According to DFT-r2SCAN, tetragonal PtLaSr2Ba in P4/mmm has a ρ × λ (worst axis) of 39.7 ×10⁻¹⁶ Ω m².